Q: What does r²SCAN give for Sr3Al2ZrO9 in P-3m1?
A: The unscreened plasma frequency is 1.90 eV, the root-mean-square Fermi velocity is 2.44 ×10⁵ m/s, the ρ_0 × λ is 35.8 ×10⁻¹⁶ Ω m², the smallest principal plasma frequency is 1.60 eV, the highest plasma frequency ω_p in any direction is 2.03 eV and the resistivity × MFP along the best axis is 31.6 ×10⁻¹⁶ Ω m².